Computed values

When a vacuum-separated Hf0.5Zr0.5O2 (111) slab containing 6 cation planes and constructed from the non-centrosymmetric orthorhombic structure (space group Pca2_1) (polar axis c, Hf and Zr in alternate planes, 1×2 cell, with 2 × (OH⁻ added on the positive face and H⁺ added on the negative face), doped with 1 Si for Hf per 91 Å² cell, dopants in the outermost cation layer at the polarization's positive face) is calculated with PBEsol on r²SCAN+rVV10 geometries (remark: the same calculation in r2SCAN+rVV10 missed its lab check; includes a lasting rearrangement of the host), the E_seg(Si) relative to a mid-film site (negative means segregation is preferred) is -1.467 eV per Si.